DFT results

r2SCAN+rVV10 run on clean GaP(110) surface, etch step *GaBr + HBr(g) → *GaBr-Br + H (on 1 P), where Br is shared with Ga (HBr splitting its H-Br bond; once the site has reacted with 1 HBr), 1.25 nm² cell (remark: the saddle covers only a later part of the step) finished: gallium-bromine distance in the transition-state geometry, for the bond that forms = 2.77 Å, r(Br-H) at the TS, bond broken = 3.01 Å, lower bound on the imaginary-mode wavenumber of the transition state = 60 cm-1
r2SCAN+rVV10 run on pristine GaAs(110), etch step *GaBr + HBr(g) → *GaBr-Br + H (on 1 As), where Br is shared with Ga (HBr splitting its H-Br bond; once the site has reacted with 1 HBr), 1.35 nm² cell (remark: the molecule first splits at other atoms; the saddle covers only a later part of the step) finished: Ga-Br distance at the transition state (a bond that the reaction forms) = 2.89 Å, scissile Br–H bond length in the transition structure = 3.07 Å